## LaGa2Si2 (P-3m1), As substituting for Si, 1 in 18
r2SCAN+SOC results
substitutional energy: -0.81 eV